Calculated properties

C in Fd-3m, -1.2% uniaxial strain along [111] / DFT-PBEsol / elastic strain energy 3.256 meV/atom / axial stress under uniaxial loading (tensile positive) -15.04 GPa
Ru2Y2Zn in Immm, shear strain of +2.4% between the [010] and [100] directions / PET-MAD-S 1.6 (machine-learned potential) / elastic strain energy 1.567 meV/atom / τ 1.051 GPa
CaCl2N2 in C2/m, (001) in-plane biaxial strain of +1.6% / vdW-DF-cx / elastic strain energy 1.389 meV/atom / average in-plane stress (tensile positive) 0.558 GPa
Ti3MoIr2 in Cmmm, +1% biaxial strain in the (001) plane, other dimensions held / MACE-MPA-0 (machine-learned potential) / elastic strain energy 4.026 meV/atom / average in-plane stress (tensile positive) 4.168 GPa
α′-Ag3In, shear strain of +2.25% between the [001] and [110] directions / HISS (remark: doubtful) / elastic strain energy 1.616 meV/atom
stannite CdCu2Se4Sn, uniaxial strain ε = +3% along [001] / DFT-r2SCAN / elastic strain energy 2.554 meV/atom / axial stress under uniaxial loading (tensile positive) 1.164 GPa
Cs2MgI2Cl2 in I4/mmm, -0.75% uniaxial strain along [100] / SCAN+rVV10 / elastic strain energy 0.179 meV/atom / axial stress under uniaxial loading (tensile positive) -0.176 GPa
B3 BeTe, shear strain of +2.25% between the [110] and [001] directions / DFT-r2SCAN / elastic strain energy 1.866 meV/atom / τ 1.169 GPa